Crystal & System & Theory & Remark & Result \\
\hline
single gas-phase pair of neutral He and Y atoms & lowest electronic state found & scalar-relativistic r2SCAN & - & HOMO energy at 1.3 Å -3.53 eV; HOMO energy at 1.4 Å -3.44 eV; HOMO energy at 1.5 Å -3.37 eV; HOMO energy at 1.6 Å -3.31 eV; HOMO energy at 1.8 Å -3.24 eV; HOMO energy at 2 Å -3.20 eV \\
cleavage of Pt(CH$_{3}$)$_{3}$* into Pt(CH$_{3}$)$_{2}$* and CH$_{3}$* on PtSi(011) terminated by Si (axis convention b < a < c) & - & harmonic transition-state theory on r2SCAN+rVV10//rev-vdW-DF2 & the same calculation in rev-vdW-DF2 missed its lab check on barriers; no saddle was found on the path & log10 of the rate constant of the forward reaction in s⁻¹ at 200 °C 13.0; log10 of the rate constant of the forward reaction in s⁻¹ at 300 °C 13.1; log10 of the rate constant of the forward reaction in s⁻¹ at 400 °C 13.1 \\
Hf$_{0.5}$Zr$_{0.5}$O$_{2}$:(Nb,N) in the polar Pca2₁ phase, 6.25% cation-site Nb and 3.12% anion-site N & stress-free, one quasi-random Hf15Zr15Nb2O62N2 cell & r2SCAN meta-GGA & not checked against measurements & polycrystalline bulk modulus in the Hill approximation 207 GPa; Hill shear modulus, G$_{H}$ 110 GPa \\
polar o-ZrO$_{2}$ with 18.8% of the cations replaced by Bi and 4.69% of the O sites left vacant as compensation & stress-free, one quasi-random Zr26Bi6O61 cell, single domain, axis 1 the long one and 3 along the polarization as counted from fluorite & DFT (PBEsol) & not checked against measurements; a more distorted form of the stress-free polar phase is lower & stiffness matrix element C11 267 GPa; stiffness matrix element C22 250 GPa; stiffness matrix element C33 292 GPa; stiffness matrix element C23 110 GPa; stiffness matrix element C13 89 GPa; stiffness matrix element C12 101 GPa \\